Calculated properties

With HSE06, we obtain for polar orthorhombic (Pca21) Hf0.5Zr0.5O2 with Ce on 25% of the cation sites (stress-free, one quasi-random Hf12Zr12Ce8O64 cell) (remark: the polar phase is strongly distorted) a mean static k value at fixed strain of 29.2, a static dielectric constant along the long a axis at fixed strain of 23.4, an εb at fixed strain (static) of 29.1 and a static dielectric tensor component ε33 at fixed strain, with 3 along the polar axis c of 35.1.
Calculations on tetragonal (P42/nmc) HfO2:Mg with Mg at a cation-site fraction of 3.12% and compensating V_O at an O-site fraction of 1.56% (lattice-matched to the polar phase's (001) plane under -1% biaxial strain, own minimum-energy orientation, cation disorder from a single Hf31MgO63 SQS) with PBEsol (remark: the same calculation in r2SCAN+rVV10 missed its lab check; the tetragonal cell is distorted, and is tetragonal only on average) yield a mean static k value at fixed strain of 27.9, a clamped static out-of-plane κ for a fourfold axis lying in the film plane of 32.4, a lowest principal clamped static permittivity ε^S of 21.7, a second-largest principal static permittivity at constant strain of 26.7 and an ε_max^S (static, largest principal value) of 35.2.
Calculations on P21/c-ZrO2 (unstrained) with r²SCAN yield a mean static k value at fixed strain of 20.1, a lowest principal clamped static permittivity ε^S of 16.6, a second-largest principal static permittivity at constant strain of 20.9 and an ε_max^S (static, largest principal value) of 22.7.
With r²SCAN+rVV10, we obtain for HfO2, polar orthorhombic Pca21 structure, O sublattice 1.56% vacant with no charge compensation ((111)-oriented film, 0% biaxial strain, Hf32O63 supercell) (remark: not checked against measurements) a mean static k value at fixed strain of 21.0, a static dielectric constant perpendicular to the film plane at constant strain of 21.1, a mean optical dielectric constant of 4.90, a static dielectric constant along the long a axis at fixed strain of 18.8, an εb at fixed strain (static) of 22.8 and a static dielectric tensor component ε33 at fixed strain, with 3 along the polar axis c of 21.4.